We ran HSE06 on interstitial C near the interface of SiO2 on 4H-SiC(11-20) (6.4 Å into the 4H-SiC from interface 1, bonded to 1 C + 2 Si at charge +2, bonded to 1 C + 3 Si at charge -2) (remark: one site in one model; this method missed its lab check) and found that its Et − Ev (-1/-2), 4H-SiC is 2.78 eV, its EC − E(-1/-2) for 4H-SiC is 0.35 eV, its -1/-2 CTL referenced to the VBM of amorphous SiO2 is 5.16 eV and its (-1/-2) charge transition level below the CBM of amorphous SiO2 is 2.31 eV.